r²SCAN predicts that an O atom (bonded to 4 In; 3.25 Å from the defect) at interstitial H (charge -1; as a hydroxyl; nearest metals Zn at 2.6 Å, In at 2.7 Å, In at 2.7 Å, In at 2.7 Å and In at 2.9 Å) in a-InGaZnO4 (cooling rate 270 K/ps) (remark: such values missed their lab check; a learned potential made the glass; it may ionize in a larger cell; metals trap two of the electrons, and in HSE06 such forms are almost never as stable as charge +1; the sign means little, as η is near 1) has an oxygen-17 quadrupolar coupling C_Q of -3.49 MHz and an electric field gradient asymmetry parameter of 0.97.